First-principles data

| compound | symmetry | case | functional | ionization energy [eV] |
|---|---|---|---|---|
| In2AlAs3 | Imm2 | (010) surface, 6.3 Å film | HSE06@PBE | 5.3 |